Computed values

KMgAs (space group P4/nmm); r2SCAN+rVV10; bulk modulus B: 32 GPa
Mo3Zn3C (space group #227); DFT-r2SCAN; bulk modulus B: 224 GPa
Y2MgZn2 (space group #65); DFT-r2SCAN; bulk modulus B: 56 GPa
CsCrO3Cl (space group #62); DFT-r2SCAN; bulk modulus B: 14 GPa
La2Pd5Ge2 (space group #123); DFT-r2SCAN; bulk modulus B: 112 GPa
TiIr2Cu (space group #123); DFT-r2SCAN; bulk modulus B: 260 GPa
Li3AlSiO5 (space group #33); DFT-r2SCAN; bulk modulus B: 90 GPa
HoCoIn5 (space group #123); DFT-r2SCAN; bulk modulus B: 78 GPa